DFT results

HSE06 gives interstitial Au in HfO2 (Pca21) (in the lowest form on its migration path) (remark: a rival form or path lies close; not checked against measurements) a relaxation volume of the defect with charge +3, electron chemical potential at the VBM of 25.0 Å^3 and an Ω$_{rel}$ for q = +3 with E$_{F}$ at the conduction-band minimum of 29.2 Å^3. DD-r2SCAN predicts that W on In's site next to interstitial O in InGaZnO4 (P2/m) (with its cations ordered, in its lowest form at each charge) (remark: not checked against measurements) has a relaxation volume of the defect with charge +1, electron chemical potential at the VBM of 8.2 Å^3, an Ω$_{rel}$ for q = +1 with E$_{F}$ at the conduction-band minimum of 11.9 Å^3, a strain derivative of the defect formation energy, dE_f/dε, for biaxial tension in the (001) plane, q = +1, E$_{F}$ at the VBM of 51 meV/% and a strain derivative of the defect formation energy under uniaxial tension along [100], charge state +1, Fermi level at the VBM of -60 meV/%.